1. Au₅Pd₂Ca in #55: r2SCAN avg. Im ε_inter for λ from 800 to 2500 nm 39
2. GaPdRhSc in #119: r2SCAN avg. Im ε_inter for λ from 800 to 2500 nm 22
3. GaYGe in #156: r2SCAN avg. Im ε_inter for λ from 800 to 2500 nm 39
4. Pt₂Ir₂La₃Si₄ in #71: r2SCAN avg. Im ε_inter for λ from 800 to 2500 nm 28
5. IrScGe in #62: r2SCAN avg. Im ε_inter for λ from 800 to 2500 nm 20
6. AlRh₅Ca₂Si₂ in #127: r2SCAN avg. Im ε_inter for λ from 800 to 2500 nm 31
7. Y5SnTe4 in I4/m: r2SCAN+rVV10 avg. Im ε_inter for λ from 800 to 2500 nm 3.0
8. Er5Ge3C in P63/mcm: r2SCAN avg. Im ε_inter for λ from 800 to 2500 nm 21